Simulation summary

alpha-GeTe (R3m, #160), (0001)-plane biaxial strain: +1.6% by GGA-PBE -> energy difference ΔE with respect to the unstrained lattice 3.577 meV per atom, avg. in-plane stress (+ = tension) 1.354 GPa
K3P (P63/mmc, #194), sheared by +3.6% between the [1-100] and [0001] axes by GGA-PBE -> energy difference ΔE with respect to the unstrained lattice 0.754 meV per atom, shear stress component 0.187 GPa
WSe2, two-dimensional crystal, under an in-plane biaxial strain of -1% by r²SCAN -> energy difference ΔE with respect to the unstrained lattice 3.249 meV per atom, mean in-plane stress (σxx + σyy)/2 (negative in compression) -1.635 N/m
Zn2SSe (P63mc, #186), +3% biaxial strain in (0001), no Poisson relaxation by PET-OMat-S (machine-learned potential) -> energy difference ΔE with respect to the unstrained lattice 17.22 meV per atom, avg. in-plane stress (+ = tension) 3.882 GPa
Cr2Nb2C3Si (P3m1), -1% biaxial strain in the (0001) plane by PET-OMat-S (machine-learned potential) -> energy difference ΔE with respect to the unstrained lattice 2.204 meV per atom, avg. in-plane stress (+ = tension) -3.159 GPa
La2NP (R-3m), +1% biaxial strain in the (0001) plane, other dimensions held by PET-OMAD-S (machine-learned potential) -> energy difference ΔE with respect to the unstrained lattice 2.886 meV per atom, avg. in-plane stress (+ = tension) 2.020 GPa
W4Se7Te (Pm, #6), +1.6% biaxial strain in (001), no Poisson relaxation by r2SCAN+D3(BJ) -> energy difference ΔE with respect to the unstrained lattice 7.418 meV per atom, avg. in-plane stress (+ = tension) 3.486 GPa
PbZrBr6, sheet, +3% biaxial strain in its plane by GGA-PBEsol -> energy difference ΔE with respect to the unstrained lattice 4.924 meV per atom, mean in-plane stress (σxx + σyy)/2 (negative in compression) 0.459 N/m
WGeSi (I4mm), -3.6% uniaxial strain along [110] by PET-OMat-S (machine-learned potential) -> energy difference ΔE with respect to the unstrained lattice 24.76 meV per atom, longitudinal stress in uniaxial tension (+) or compression (−) -15.64 GPa
BaPbSn2O6 (I-42m, #121), (001)-plane biaxial strain: +1.5% by SevenNet-0 (machine-learned potential) -> energy difference ΔE with respect to the unstrained lattice 5.000 meV per atom, avg. in-plane stress (+ = tension) 3.670 GPa
Sc2InGaO6 (Cm, #8), (001)-plane biaxial strain: -1.2% by SevenNet-0+D3(BJ) (machine-learned potential) -> energy difference ΔE with respect to the unstrained lattice 1.990 meV per atom, avg. in-plane stress (+ = tension) -2.262 GPa
Ge2N2O (Cmc21, #36), [001] axis strained by -1.5%, remaining dimensions unchanged by MACE-MPA-0 (machine-learned potential) -> energy difference ΔE with respect to the unstrained lattice 2.074 meV per atom, longitudinal stress in uniaxial tension (+) or compression (−) -3.148 GPa